Computed values

low-density amorphous InGaZnO₄ (4.75 g/cm³), O atom (neighbours In at 2.11 Å (which has 5 O), In at 2.14 Å (5 O), In at 2.26 Å (5 O)), defect-free, quenched sample 1, 1 eV broadening, energy scale calibrated to ZnO's measured peak by LAK with a full core hole on r²SCAN geometries (remark: such values missed their lab check; a learned potential made the glass) => onset of the O K-edge absorption (where the cross-section reaches 0.25 Mb) 530.65 eV, centroid of the O K-edge absorption (over 528 to 548 eV) 537.89 eV, peak energy of the O K-edge absorption (1st of 2 peaks) 531.9 eV, peak energy of the O K-edge absorption (2nd of 2 peaks) 538.3 eV